Computed values

We ran r2SCAN meta-GGA on the (100) surface of TiV2Mn in Immm (8.8 Å film) (remark: doubtful) and found that its DOS within ~0.2 eV of E$_F$ is 0.889 states/eV per atom, its spin polarization ratio near the Fermi energy is 20.54 % and its highest spin moment of any atom is 4.098 Bohr magnetons.
When the Sc$_2$GeS (10$\bar{1}$0) surface in R$\bar{3}$m, #166 (6.4 Å film) is calculated with r2SCAN meta-GGA, the DOS within ~0.2 eV of E$_F$ is 0.597 states/eV per atom.
We ran MS-B86bl on VPd$_2$Zn in P4/mmm, #123 and found that its DOS within ~0.2 eV of E$_F$ is 0.597 states/eV per atom and its mean Fermi speed is 4.098 10⁵ m/s.
We ran DFT (PBEsol) on a thin (010)-oriented layer of Mn$_2$Ir (about 7 Å thick, with Ru for the outermost Ir) (remark: doubtful) and found that its DOS within ~0.2 eV of E$_F$ is 1.145 states/eV per atom, its spin polarization ratio near the Fermi energy is 2.21 % and its highest spin moment of any atom is 3.316 Bohr magnetons.
When the Cu$_5$Al$_2$Si (100) surface in I4/mmm, #139 (9.4 Å film) is calculated with DFT (PBEsol) (remark: doubtful), the DOS within ~0.2 eV of E$_F$ is 0.384 states/eV per atom.
We ran r2SCAN meta-GGA on the (10-10) surface of YPtNi in P-62m (17.6 Å film) and found that its DOS within ~0.2 eV of E$_F$ is 0.616 states/eV per atom.
We ran rMS-RPBEl on the (10-10) surface of Ca2HfIr3 in P63/mmc (14.7 Å film) (remark: doubtful) and found that its DOS within ~0.2 eV of E$_F$ is 0.671 states/eV per atom.
We ran HSE06 hybrid DFT on a thin (11$\bar{2}$0)-oriented layer of AuSnAs (about 8 Å thick (on the ordered crystal's own axes), with Li for the outermost Au) and found that its DOS within ~0.2 eV of E$_F$ is 0.259 states/eV per atom.
We ran DFT (PBEsol) on BaMnRhP2 in I-4m2 and found that its DOS within ~0.2 eV of E$_F$ is 0.502 states/eV per atom, its G$_H$ is 54.93 GPa, its aggregate Young's modulus Y (VRH) is 138.0 GPa, its single-crystal elastic constant C11 is 197.9 GPa, its single-crystal elastic constant C12 is 75.36 GPa and its single-crystal elastic constant C13 is 58.97 GPa.
We ran HSE06 hybrid DFT on the (100) surface of Pt2Ni8Ga in C2/m (12.3 Å film) and found that its DOS within ~0.2 eV of E$_F$ is 0.214 states/eV per atom, its spin polarization ratio near the Fermi energy is -1.30 % and its highest spin moment of any atom is 1.140 Bohr magnetons.
When La2GaAl5 in Amm2 is calculated with r2SCAN+SOC (remark: doubtful), the DOS within ~0.2 eV of E$_F$ is 0.278 states/eV per atom.
When the (10-10) surface of CaTaN2 in R-3m (9.1 Å film) is calculated with r2SCAN+SOC, the DOS within ~0.2 eV of E$_F$ is 0.396 states/eV per atom.
When the FeIr$_3$Ga$_2$ (101) surface in P4/mmm, #123 (5.7 Å film) is calculated with DFT (PBEsol), the DOS within ~0.2 eV of E$_F$ is 0.552 states/eV per atom, the spin polarization ratio near the Fermi energy is -19.06 % and the highest spin moment of any atom is 3.043 Bohr magnetons.
When Y2ScAu in Imm2 is calculated with HSE06 hybrid DFT, the DOS within ~0.2 eV of E$_F$ is 0.649 states/eV per atom and the mean Fermi speed is 3.932 10⁵ m/s.
We ran vdW-DF2 on PdAgZn$_2$ in P4/mmm, #123 and found that its DOS within ~0.2 eV of E$_F$ is 0.328 states/eV per atom and its mean Fermi speed is 9.380 10⁵ m/s.
We ran r2SCAN meta-GGA on the HfPd$_2$Ag (110) surface in P4/mmm, #123 (9.6 Å film) and found that its DOS within ~0.2 eV of E$_F$ is 0.402 states/eV per atom.
When the (010) surface of SrRhBi in P21/m (9.0 Å film) is calculated with optB88-vdW, the DOS within ~0.2 eV of E$_F$ is 0.725 states/eV per atom.
When the (110) surface of MgZrZn2 in Fm-3m (11.5 Å film) is calculated with HSEsol, the DOS within ~0.2 eV of E$_F$ is 0.405 states/eV per atom.
We ran DFT-LDA on a thin (110)-oriented layer of AuSn (about 15 Å thick) and found that its DOS within ~0.2 eV of E$_F$ is 0.421 states/eV per atom.
When the V$_4$Rh$_4$Co (001) surface in I4/mmm, #139 (5.5 Å film) is calculated with r2SCAN+rVV10, the DOS within ~0.2 eV of E$_F$ is 0.950 states/eV per atom, the spin polarization ratio near the Fermi energy is 19.01 % and the highest spin moment of any atom is 1.958 Bohr magnetons.
When the AgAl (001) surface in P2$_1$/m, #11 (19.9 Å film) is calculated with HSE06 hybrid DFT, the DOS within ~0.2 eV of E$_F$ is 0.222 states/eV per atom.
When the WRh (110) surface in P4/mmm, #123 (11.6 Å film) is calculated with MS-PBEl, the DOS within ~0.2 eV of E$_F$ is 0.765 states/eV per atom.
When the (111) surface of SrTl3 in Pm-3m (16.9 Å film) is calculated with HSE06 hybrid DFT (remark: doubtful: the cells may differ in a second way, such as a distortion that only some of them made, so their differences needn't come from the stated change), the DOS within ~0.2 eV of E$_F$ is 0.563 states/eV per atom.
We ran TM on Sc$_2$RuIr in Fm$\bar{3}$m, #225 and found that its DOS within ~0.2 eV of E$_F$ is 0.467 states/eV per atom and its mean Fermi speed is 7.197 10⁵ m/s.
We ran r2SCAN meta-GGA on the NiAgIn$_2$ (010) surface in Imm2, #44 (4.3 Å film) (remark: doubtful: the cells may differ in a second way, such as a distortion that only some of them made, so their differences needn't come from the stated change) and found that its DOS within ~0.2 eV of E$_F$ is 0.643 states/eV per atom.
When the MgNi$_6$Ge$_6$ (10$\bar{1}$1) surface in P6/mmm, #191 (7.6 Å film) is calculated with DFT-LDA, the DOS within ~0.2 eV of E$_F$ is 0.499 states/eV per atom.
We ran r2SCAN meta-GGA on the YbMn$_2$Ge$_2$ (100) surface in I4/mmm, #139 (3.9 Å film) (remark: 4f moments left out) and found that its DOS within ~0.2 eV of E$_F$ is 0.598 states/eV per atom, its spin polarization ratio near the Fermi energy is -37.78 % and its highest spin moment of any atom is 3.525 Bohr magnetons.
We ran rev-vdW-DF2 on the RhAl$_8$ (101) surface in I4/mmm, #139 (10.7 Å film) and found that its DOS within ~0.2 eV of E$_F$ is 0.407 states/eV per atom.
When the Pd$_2$Ge$_3$ (001) surface in Pnma, #62 (12.6 Å film) is calculated with r2SCAN meta-GGA, the DOS within ~0.2 eV of E$_F$ is 0.304 states/eV per atom.
We ran r2SCAN+rVV10 on MgTiCuIn in P4mm and found that its DOS within ~0.2 eV of E$_F$ is 0.702 states/eV per atom and its mean Fermi speed is 3.007 10⁵ m/s.
When the TiNbMoAl (110) surface in P4mm, #99 (6.9 Å film) is calculated with r2SCAN+D3(BJ)-ATM+SOC, the DOS within ~0.2 eV of E$_F$ is 0.890 states/eV per atom.
We ran SOGGA on the Ca$_3$Zn$_2$Si$_4$ (010) surface in C2/m, #12 (8.2 Å film) and found that its DOS within ~0.2 eV of E$_F$ is 0.400 states/eV per atom.